InBiBa₂S₅ (Cmc2₁), holes in the valence band
functional: r2SCAN + SOC
thermopower at room temperature for a doping level of 1e+18 cm⁻³: 564 uV/K
thermopower at room temperature for a doping level of 1e+19 cm⁻³: 367 uV/K
thermopower at room temperature for a doping level of 1e+20 cm⁻³: 186 uV/K
thermopower at room temperature for a doping level of 1e+21 cm⁻³: 45 uV/K

LiCsN₂H₄S₂O₆ (P1̄), holes in the valence band
functional: HSE06 + SOC
remark: The holes are so heavy that they may hop rather than move in bands, which the calculation assumes
thermopower at room temperature for a doping level of 1e+18 cm⁻³: 714 uV/K
thermopower at room temperature for a doping level of 1e+19 cm⁻³: 516 uV/K
thermopower at room temperature for a doping level of 1e+20 cm⁻³: 317 uV/K
thermopower at room temperature for a doping level of 1e+21 cm⁻³: 118 uV/K

Ba3Si4P6 (P21/m), holes
functional: r2SCAN + SOC
remark: The undoped crystal's own electrons and holes change the coefficient by 10 μV/K or more up to 10¹⁹ per cm³ at 900 K, and the second set's often at heavier doping and lower temperature too. Those values hang on the gap, and on giving electrons and holes the same relaxation time. r2SCAN usually makes a gap too narrow. HSE06 gives these bands a gap of 1.08 eV
thermopower at room temperature for a doping level of 1e+18 cm⁻³: 415 uV/K
thermopower at room temperature for a doping level of 1e+19 cm⁻³: 226 uV/K
thermopower at room temperature for a doping level of 1e+20 cm⁻³: 95 uV/K
thermopower at room temperature for a doping level of 1e+21 cm⁻³: 42 uV/K

CsC₄O₃N₂H₄I (P1̄), n-type carriers
functional: r2SCAN + SOC
remark: The electrons are so heavy that they may hop rather than move in bands, which the calculation assumes
thermopower at room temperature for a doping level of 1e+18 cm⁻³: -694 uV/K
thermopower at room temperature for a doping level of 1e+19 cm⁻³: -496 uV/K
thermopower at room temperature for a doping level of 1e+20 cm⁻³: -297 uV/K
thermopower at room temperature for a doping level of 1e+21 cm⁻³: -91 uV/K

MoWSe₄ (P3̄m1), n-type carriers
functional: HSE06 + SOC
thermopower at room temperature for a doping level of 1e+18 cm⁻³: -583 uV/K
thermopower at room temperature for a doping level of 1e+19 cm⁻³: -386 uV/K
thermopower at room temperature for a doping level of 1e+20 cm⁻³: -200 uV/K
thermopower at room temperature for a doping level of 1e+21 cm⁻³: -60 uV/K

GeAsS (Pnna), n-type carriers
functional: HSE06 + SOC
thermopower at room temperature for a doping level of 1e+18 cm⁻³: -538 uV/K
thermopower at room temperature for a doping level of 1e+19 cm⁻³: -343 uV/K
thermopower at room temperature for a doping level of 1e+20 cm⁻³: -171 uV/K
thermopower at room temperature for a doping level of 1e+21 cm⁻³: -58 uV/K

tetragonal AIS, holes in the valence band
functional: HSE06 + SOC
thermopower at room temperature for a doping level of 1e+18 cm⁻³: 497 uV/K
thermopower at room temperature for a doping level of 1e+19 cm⁻³: 307 uV/K
thermopower at room temperature for a doping level of 1e+20 cm⁻³: 157 uV/K
thermopower at room temperature for a doping level of 1e+21 cm⁻³: 70 uV/K

ZnAgPS₄ (I4̄), n-type carriers
functional: r2SCAN + SOC
thermopower at room temperature for a doping level of 1e+18 cm⁻³: -710 uV/K
thermopower at room temperature for a doping level of 1e+19 cm⁻³: -512 uV/K
thermopower at room temperature for a doping level of 1e+20 cm⁻³: -318 uV/K
thermopower at room temperature for a doping level of 1e+21 cm⁻³: -138 uV/K

lutetium scandium oxide (Pnma), n-type carriers
functional: r2SCAN + SOC
thermopower at room temperature for a doping level of 1e+18 cm⁻³: -714 uV/K
thermopower at room temperature for a doping level of 1e+19 cm⁻³: -516 uV/K
thermopower at room temperature for a doping level of 1e+20 cm⁻³: -323 uV/K
thermopower at room temperature for a doping level of 1e+21 cm⁻³: -161 uV/K

ZnGa2GeN4 (I-42m), electrons
functional: HSE06 + SOC
thermopower at room temperature for a doping level of 1e+18 cm⁻³: -290 uV/K
thermopower at room temperature for a doping level of 1e+19 cm⁻³: -118 uV/K
thermopower at room temperature for a doping level of 1e+20 cm⁻³: -31 uV/K

ilmenite-type lithium metaarsenate, holes in the valence band
functional: r2SCAN + SOC
thermopower at room temperature for a doping level of 1e+18 cm⁻³: 808 uV/K
thermopower at room temperature for a doping level of 1e+19 cm⁻³: 610 uV/K
thermopower at room temperature for a doping level of 1e+20 cm⁻³: 412 uV/K
thermopower at room temperature for a doping level of 1e+21 cm⁻³: 217 uV/K

SnZnCu₂Te₂Se₂ (Fmm2), holes in the valence band
functional: r2SCAN + SOC
remark: The undoped crystal's own electrons and holes change the coefficient by 10 μV/K or more up to 10²⁰ per cm³ at 300 K, up to 10²⁰ at 600 K and up to 10²¹ at 900 K, and the second set's often at heavier doping and lower temperature too. Those values hang on the overlap, and on giving electrons and holes the same relaxation time. r2SCAN can close a real gap. HSE06 gives these bands a gap of 0.19 eV
thermopower at room temperature for a doping level of 1e+18 cm⁻³: 16 uV/K
thermopower at room temperature for a doping level of 1e+19 cm⁻³: 19 uV/K
thermopower at room temperature for a doping level of 1e+20 cm⁻³: 34 uV/K
thermopower at room temperature for a doping level of 1e+21 cm⁻³: 51 uV/K

weberite-type NbLa₃O₇ (Pnma), n-type carriers
functional: r2SCAN + SOC
thermopower at room temperature for a doping level of 1e+18 cm⁻³: -658 uV/K
thermopower at room temperature for a doping level of 1e+19 cm⁻³: -460 uV/K
thermopower at room temperature for a doping level of 1e+20 cm⁻³: -264 uV/K
thermopower at room temperature for a doping level of 1e+21 cm⁻³: -79 uV/K

PtIn6Si2O9 (Fm-3m), electrons
functional: HSE06 + SOC
thermopower at room temperature for a doping level of 1e+18 cm⁻³: -467 uV/K
thermopower at room temperature for a doping level of 1e+19 cm⁻³: -272 uV/K
thermopower at room temperature for a doping level of 1e+20 cm⁻³: -106 uV/K
thermopower at room temperature for a doping level of 1e+21 cm⁻³: -27 uV/K

Zr₃Ba₂O₈ (C2/m), holes in the valence band
functional: r2SCAN + SOC
thermopower at room temperature for a doping level of 1e+18 cm⁻³: 761 uV/K
thermopower at room temperature for a doping level of 1e+19 cm⁻³: 562 uV/K
thermopower at room temperature for a doping level of 1e+20 cm⁻³: 365 uV/K
thermopower at room temperature for a doping level of 1e+21 cm⁻³: 174 uV/K

LaTiAsO2 (Cmcm), holes
functional: r2SCAN + SOC
remark: The undoped crystal's own electrons and holes change the coefficient by 10 μV/K or more up to 10¹⁹ per cm³ at 300 K, up to 10²⁰ at 600 K and up to 10²⁰ at 900 K, and the second set's often at heavier doping and lower temperature too. Those values, of which some even have their sign reversed, hang on the overlap, and on giving electrons and holes the same relaxation time. r2SCAN can close a real gap. HSE06 gives these bands a gap of 0.04 eV
thermopower at room temperature for a doping level of 1e+18 cm⁻³: -28 uV/K
thermopower at room temperature for a doping level of 1e+19 cm⁻³: 1 uV/K
thermopower at room temperature for a doping level of 1e+20 cm⁻³: 46 uV/K